Computed values

Compound; Space group; Case; Method; Remark; Result
4H-SiC; P63mc; F on C's site next to Sc on Si's site, 4H polytype, charge -1, spin 1/2, on the hexagonal site of Si and the quasi-cubic site of C, about Cs symmetry, nucleus: Si with 4 C at 1.84 to 1.89 Å, 5.16 Å from the atom with the most spin, mean of 2 alike; r2SCAN on HSE06 geometries; -; net spin on the atom (in its Voronoi cell) 0.007 electrons
polar orthorhombic hafnia; Pca21; N–N complex (N_O–N_O), charge -1, spin 1/2, on the O site with 3 Hf at a mean 2.10 Å and the O site with 4 Hf at a mean 2.18 Å, about C1 symmetry, nucleus: Hf with 6 O at 2.02 to 2.24 Å and 1 N at 2.17 Å, 2.17 Å from the atom with the most spin; r2SCAN on HSE06 geometries; "this charge is never the stable one; the electron may be partly the host's own"; net spin on the atom (in its Voronoi cell) -0.004 electrons
monoclinic zirconium dioxide; -; Sc–Cl complex (Sc_Zr–Cl_O), charge -1, spin 1/2, on the O site with 3 Zr at a mean 2.09 Å, about C1 symmetry, nucleus: Zr with 7 O at 2.03 to 2.30 Å, 4.0 Å from the atom with the most spin; PBEsol on HSE06 geometries; -; net spin on the atom (in its Voronoi cell) 0.033 electrons
zircon-type ZrSiO4; -; vacancy–La complex (V_O–La_Zr), charge +2, spin 1/2, about C1 symmetry, nucleus: Si with 4 O at 1.60 to 1.65 Å, 1.65 Å from the atom with the most spin; HSE06 hybrid DFT; the defect's images may have set the spin's place; "net spin on the atom (in its Voronoi cell) -0.009 electrons; net s spin on the atom (in its PAW sphere) -0.003 electrons; net p spin on the atom (in its PAW sphere) -0.007 electrons"